{"formula": "a-SiCN:H (39 at.% H, Si36N22C28H54)", "case": "reaction Si-CH3 + H2O → Si-OH + CH4 of one molecule with one Si-CH3 bond, product formed by breaking one 1.86 Å Si-C bond singled out for a low TS, attacked Si center bearing 3 N and 1 C, outgoing C attached to 3 H and 1 Si with its other bonds 109°, 112° and 113° from the one that breaks", "xc": "r²SCAN+rVV10", "remark": "the glass is a bond-switching model", "partial charge of the attacked silicon from Bader analysis [e]": 3.13, "net Bader charge on the reacting molecule's O [e]": -1.45}